1. Ti migration along the Σ5 (310)[001] symmetric tilt grain boundary in fcc Ir: r2SCAN meta-GGA (remark: this method missed its lab check; may depend on the cell's width) migration energy of the Ti interstitial or interstitialcy along [1-30] 1.03 eV